DFT results

Calculations on Cs$_{2}$BaSn$_{2}$S$_{4}$ (space group C2/m) with DFT-r2SCAN yield an electron effective mass of 0.42 m_0.
With MGGAC, we obtain for ordered In$_{0.2}$Al$_{0.8}$P$_{0.2}$Sb$_{0.8}$ (space group I$\bar{4}$) an electron effective mass of 0.33 m_0.
With DFT-HSE06, we obtain for SrMnF$_{6}$ (space group R$\bar{3}$m) (remark: doubtful) an electron effective mass of 1.96 m_0.
Calculations on BaCa3La2Nb2O12 (space group Pm) with DFT-r2SCAN (remark: doubtful) yield an electron effective mass of 1.07 m_0.
With DFT-r2SCAN, we obtain for Li$_{2}$PbS$_{2}$Se (space group Cmc2$_{1}$) an electron effective mass of 0.79 m_0.
With DFT (LDA), we obtain for AuSbS$_{2}$ (space group P$\bar{1}$) an electron effective mass of 0.36 m_0.
Calculations on ordered Cs$_{0.5}$Rb$_{0.5}$SrCl$_{3}$ (space group Cmmm) with DFT-PBEsol yield an electron effective mass of 0.42 m_0.
With HISS, we obtain for In$_{3}$AsSSe$_{2}$ (space group Pmn2$_{1}$) an electron effective mass of 0.16 m_0.
Calculations on AgAlSiTe2Se2 (space group C2) with DFT-PBEsol yield an electron effective mass of 0.52 m_0.
With DFT-r2SCAN, we obtain for Mg2Zn8Se2Te5S3 (space group Pm) an electron effective mass of 0.16 m_0.
With HSE06+D3(BJ), we obtain for a two-dimensional (2D) nanosheet of ordered In$_{0.375}$Ga$_{0.625}$Se$_{0.5}$S$_{0.5}$ (space group Pm) (2-layer-thick film) an electron effective mass of 0.23 m_0.
With TASK, we obtain for Sc$_{2}$VAsO$_{8}$ (space group I$\bar{4}$m2) an electron effective mass of 1.85 m_0.
With TASK, we obtain for a sheet of NiO2 (space group R-3m) (2 layers) an electron effective mass of 1.00 m_0.
Calculations on Ba$_{2}$BiNbO$_{6}$ (space group C2/m) with r2SCAN+rVV10 yield an electron effective mass of 0.53 m_0.
With SCAN+rVV10, we obtain for LuTeH (space group P$\bar{6}$m2) an electron effective mass of 0.29 m_0.
Calculations on a sheet of WMoTe4 (space group Cmm2) (3 layers) with DFT-HSE06 (remark: doubtful) yield an electron effective mass of 0.39 m_0.